## BaSrZrS2Te2 in Cmcm
HSE06 results
remark: doubtful: the cell and its end members may not have kept one structure
energy of mixing ΔE_mix (reference states: Ba2ZrS2Te2 and Sr2ZrS2Te2, both in space group I4/mmm): 3.571 meV atom⁻¹